crystal & symmetry & case & theory & result \\
\hline
platinum rhodium boride PtRhB2 & I-4m2 & under 4.5 GPa pressure & HSE06 hybrid DFT & atomic volume 13 Å³ per atom \\
Pd-Cd compound PdCd2 & P-3m1 & - & revTPSS & D(E) averaged from about 0.2 eV below to about 0.2 eV above EF 0.368 states/eV per atom; mean Fermi speed 8.435 10⁵ m/s \\